DFT results

| Formula | System | Functional | Remark | Isotropic part of the nitrogen-14 hyperfine tensor [MHz] | Nitrogen-14 anisotropic hyperfine parameter (A∥ − a)/2 [MHz] | ¹⁴N nuclear quadrupole coupling constant [MHz] | Nuclear quadrupole coupling asymmetry η | Local spin population from Voronoi analysis [electrons] | Site-projected net spin of s character (PAW sphere) [electrons] |
|---|---|---|---|---|---|---|---|---|---|
| w-AlN | complex formed by germanium substituting for aluminum and beryllium substituting for aluminum (GeAl–BeAl), charge -1, spin 1/2, about Cs symmetry, nucleus: N with 3 Al at 1.86 to 1.89 Å and 1 Ge at 2.00 Å, 2.0 Å from the atom with the most spin, mean of 2 alike | hybrid DFT (HSE06) | this charge is never the stable one | 79.4 | 6.06 | 1.40 | 0.16 | 0.143 | 0.025 |